Simulation summary

A film, in (010) orientation, of CaF₂ (calcium fluoride) (thickness of about 7 Å, with substitution of the outermost F by Br) was studied in HSEsol, where its electron affinity equals 1.96 eV.